Simulation summary

Os2 Ta1 (space group No. 227)
functional: GGA-PBE
formation energy: 0.00 eV per atom

Ca2 Eu1 Ni3 Si3 (space group No. 189)
functional: GGA-PBE
formation energy: -0.52 eV per atom

Fe2 Mn3 Se6 (space group No. 164)
functional: r²SCAN
formation energy: -0.65 eV per atom

N2 Na1 W1 (space group No. 122), non-spin-polarized
functional: r²SCAN
formation energy: -0.50 eV per atom

Os1 Zr3 (space group No. 63)
functional: r²SCAN
formation energy: -0.25 eV per atom

As2O3 (space group Fdd2)
functional: r2SCAN+rVV10
formation energy: -1.24 eV per atom
experiment: As2O3 (phase not stated): formation enthalpy = -157 kcal/mol (298 K)

Be2 K1 O3 Rb1 (space group No. 62)
functional: r2SCAN+rVV10
formation energy: -2.33 eV per atom

In2 Mg1 Se4 (space group No. 12)
functional: r2SCAN+rVV10
formation energy: -0.92 eV per atom

Ag1 In1 Zr2 (space group No. 139)
functional: r²SCAN
formation energy: -0.23 eV per atom

Br2 Cl2 Te1 (space group No. 121)
functional: r2SCAN+rVV10
formation energy: -0.60 eV per atom

Pt5GaP (space group P4/mmm)
functional: r²SCAN
formation energy: -0.50 eV per atom

Br6 Pu1 Tl2 (space group No. 162)
functional: r2SCAN+rVV10
formation energy: -1.29 eV per atom

Ge1 Mn2 (space group No. 194)
functional: r²SCAN
formation energy: -0.15 eV per atom

As2PoTe2 (space group P21/c)
functional: r2SCAN+rVV10
formation energy: 0.04 eV per atom

K1 P2 Re2 (space group No. 139)
functional: r²SCAN
formation energy: -0.33 eV per atom

Co4 Fe11 Hf8 Zn1 (space group No. 12)
functional: r²SCAN
formation energy: -0.25 eV per atom

H2 Mg1 O4 V1 (space group No. 13)
functional: r2SCAN+D3
formation energy: -2.11 eV per atom

Cs3 S8 Sc4 (space group No. 166)
functional: r²SCAN
formation energy: -1.91 eV per atom

K3As5O9 (space group P31m)
functional: r²SCAN
formation energy: -1.52 eV per atom

Al8 La5 (space group No. 160)
functional: r²SCAN
formation energy: -0.40 eV per atom

LiCu3S2 (space group Ibam)
functional: r2SCAN+rVV10
formation energy: -0.46 eV per atom

inverse perovskite Eu3PbO
functional: r2SCAN+rVV10
formation energy: -1.75 eV per atom

Cs1 Mn1 Se2 (space group No. 119)
functional: r2SCAN+rVV10
formation energy: -0.99 eV per atom

SrEuTi2O6 (space group Cmmm)
functional: r²SCAN
formation energy: -3.46 eV per atom

Ca1 Co1 F4 (space group No. 13)
functional: PBE+U
formation energy: -3.27 eV per atom

Na1 O3 U1 (space group No. 204)
functional: r²SCAN
formation energy: -3.13 eV per atom
experiment: Na1 O3 U1 (Pnma): formation enthalpy = -1494.9 kJ/mol, or -3.0987 eV/atom (298.15 K, solution calorimetry)

Cl1 F7 Ti2 (space group No. 8)
functional: r2SCAN+rVV10
formation energy: -3.42 eV per atom

Lu2ThS4 (space group P2/m)
functional: r²SCAN
formation energy: -2.21 eV per atom

Rb3 Sn3 Sr1 Tl1 (space group No. 36)
functional: r²SCAN
formation energy: -0.37 eV per atom

Na2SrAsH (space group P4/mbm)
functional: HSE06
formation energy: -0.64 eV per atom

Ca2Fe3NiAs4 (space group Ibam)
functional: r²SCAN
formation energy: -0.61 eV per atom

U2BiH2 (space group I4/mmm)
functional: GGA-PBE
formation energy: -0.15 eV per atom